At the optB88-vdW level, MgAl$_3$B$_8$ (C2/m, No. 12) (remark: doubtful: it includes the strain energy of another functional's geometry) shows an energy relative to the Pmmm ordering of 4.593 meV per atom. According to PBE+SOC, ordered CsPbCl$_{1.5}$Br$_{1.5}$ (P$\bar{4}$m2, No. 115) (remark: doubtful: it includes the strain energy of another functional's geometry) has an energy relative to the Pmmm ordering of 5.698 meV per atom. According to WC, Fe$_2$PtPd (I4/mmm, No. 139) (remark: doubtful: it includes the strain energy of another functional's geometry) has an energy relative to the Pmmm ordering of 0.330 meV per atom.